DFT results

## AlTi2C (P63/mmc), Be diffusion by exchange with a vacancy, Al-site substitutional–vacancy pair, vacancy also on the Al site
PBEsol on r2SCAN geometries results
remark: not checked against measurements; activation energies built on it missed their lab check
barrier to migration parallel to the (001) plane: 0.89 eV
highest transition-state energy among the impurity hops, referenced to the ground-state impurity–vacancy complex: 0.60 eV

## ruthenium aluminide (RuAl) (Pm-3m), Ga diffusion by exchange with a vacancy, Ru-site substitutional–vacancy pair, vacancy also on the Ru site
RPBE on r2SCAN geometries results
remark: not checked against measurements; an upper bound; activation energies built on it missed their lab check
3D migration barrier: 2.28 eV
highest transition-state energy among the impurity hops, referenced to the ground-state impurity–vacancy complex: 2.01 eV